r2SCAN gives the (010) surface of BaSiN2 [Cmce] an ionization potential (IP) of 1.66 eV.
HSE06 predicts that LiGaTe2 (lithium gallium ditelluride) [Pna21] has an average volume per atom of 30.2 Å³/atom.